crystal & symmetry & functional & formation energy from the elements [eV atom⁻¹] \\
\hline
Co1 Cu2 O4 & C2/m, #12 & r2SCAN+U & -0.82 \\